DFT results

formula; space group; functional; net magnetic moment μ [μ_B/atom]
VTa₃O₆; P1̄; DFT (PBE); 0.0
TcZrSi; P6̄2m; DFT (r2SCAN); 0.0
LiLuTe2; P-3m1; r²SCAN+rVV10; 0.0
Bi₃Zn₄Rb; R3̄m; DFT (PBE); 0.0